## intermediate that forms as HBr cleaves the Ga–N bond of an aqueous Ga(OH)2(H2O)-NH2 cluster representing GaN, 3 further explicit waters, etchant at 1 mol/L, its parts already together, a path on which the metal first binds the new group; at this point: with the bond whole and a new group other than water on the metal
B3LYP-D4/C-PCM results
gallium–nitrogen separation along the bond to the leaving group: 1.993 Å
Ga-Br bond length (entering group): 2.369 Å
angle between the newly bound group and the leaving group at the reaction center: 107 degrees

## second transition state in the aqueous cleavage of the Ga-N bond of [Ga(OH)3-NH2]⁻ (a cluster model of GaN in an alkali) by HCl, 3 further explicit waters, etchant at 1 mol/L, its parts already together, a path on which the metal first binds the new group; at this point: Ga-N breaks
B3LYP-D4/C-PCM results
gallium–nitrogen separation along the bond to the leaving group: 2.854 Å
abs(ν_imag): 96 1/cm